DFT results

Task: estimate the r2SCAN+rVV10 on a learned potential's paths result for vacancy-mediated Sb self-diffusion in rhombohedral Sb (path: the easiest).
Answer: diffusion energy barrier 0.25 eV

Task: estimate the HSE06 result for Se on Sb's site in RbSb2 (space group C2/m) (site 4i at 0.43 0 0.18).
Answer: charge-state transition level (1+/0) referenced to the VBM 0.36 eV, charge-state transition level (1+/0) under the CBM 0.52 eV, charge-state transition level (0/1−) referenced to the VBM 0.41 eV and charge-state transition level (0/1−) under the CBM 0.47 eV

Task: estimate the r2SCAN+U result for Ca2VO3 (space group #164).
Answer: heat of formation -2.90 eV atom⁻¹

Q: What does r²SCAN give for a V_Fe⁰ center in marcasite FeS2 (Fe-rich limit)?
A: The formation energy before geometry optimization is 3.23 eV and the total magnetic moment change ΔM is 2 Bohr magnetons.

Task: estimate the r²SCAN result for a neutral C vacancy in Fe2C (space group Pnnm) (C-rich).
Answer: formation energy before geometry optimization -0.34 eV and total magnetic moment change ΔM 2.7 Bohr magnetons

Task: estimate the HSE06 result for the In_Ge–Sb_Ge center in Ge.
Answer: E_b for Fermi energy at the valence band edge (energy cost of separating the pair) 0.43 eV, E_b for Fermi energy at mid-gap (energy cost of separating the pair) 0.43 eV, E_b for Fermi energy at the conduction band edge (energy cost of separating the pair) 0.43 eV and E_b for neutral defects (energy cost of separating the pair) 1.18 eV

Q: What does r²SCAN give for the (001) surface of MgGaF5 (space group C2221) (ending in half a plane of F over F, from the bulk band edges)?
A: The E_vac − E_VBM is 10.82 eV.

Task: estimate the r2SCAN+rVV10 result for the (001) facet of ordered CdTe0.5S0.5 (space group #122) (a half layer of Cd termination above TeS).
Answer: displacement of surface cadmium atoms away from the middle of the slab -1.33 Å

Task: estimate the r2SCAN+rVV10 result for the (100) facet of Ba2Sr3Sb4 (space group #14) (Sb termination above Ba).
Answer: specific surface energy 0.67 J m⁻²

Task: estimate the r2SCAN+rVV10 result for TcOCl2 (space group #71).
Answer: exfoliation energy normalised by in-plane area 16.6 meV/Å², layer exfoliation energy (ΔE_exf) 52 meV atom⁻¹, monolayer density of states at the Fermi level 0.39 per eV per atom, monolayer work function 5.70 eV and monolayer thickness excluding van der Waals radii 3.47 Å

Task: estimate the r²SCAN result for a random alloy of Ga0.75Al1.25O3 (space group C2/m).
Answer: mixing enthalpy 5.3 meV atom⁻¹, solid-solution interaction parameter W 0.057 eV per shared site, crystal density 4.55 g/cm3 and excess volume relative to Vegard's law 0.0 %

Q: What does HSE06 give for the (010) facet of SiTe2 (space group #72) (Te termination above Si, from the bulk band edges)?
A: The E_vac − E_VBM is 5.45 eV.